Computed values

Formula  System  Theory  Remark  Ga 1s BE shift (initial state only) vs. mean Ga BE of the defect-free film [eV]  Defect-induced initial-state shift in the Ga 1s binding energy of the same atom [eV]
a-InGaZnO4 (low density, 5.53 g/cc)  Ga atom (with a share of the trapped electrons; neighbours O at 1.88, 1.91 and 1.93 Å; nearest metal In at 2.62 Å; 3.0 Å from the defect) at interstitial H (charge -1; as a hydroxyl; nearest metals Ga at 2.6 Å, Ga at 2.7 Å, Zn at 2.8 Å, In at 2.9 Å and In at 3.0 Å)  r²SCAN  not checked against measurements; a learned potential made the glass; metals trap two of the electrons, and in HSE06 such forms are almost never as stable as charge +1; includes a lasting rearrangement of the glass; without the cell's charged background, about 0.2 eV higher per unit of positive charge; with the core hole its sign may differ  0.14  0.49